[DFT-HSE06] AlN, v_N-Zr_Al associate, +1 charge state, S = 1/2, symmetry close to Cs: total net spin on aluminum atoms = 0.33 electrons, total net spin on nitrogen atoms = 0.21 electrons, total net spin on zirconium atoms = 0.46 electrons